Simulation summary

Compound; Space group; Case; Functional; Formation energy [eV]
LaRu3Si2; P6/mmm; neutral ruthenium vacancy defect (Vac(Ru)), Ru-rich regime; r2SCAN meta-GGA; 1.31
Co3N; P6322; neutral N vacancy, N-rich; r2SCAN meta-GGA; -0.22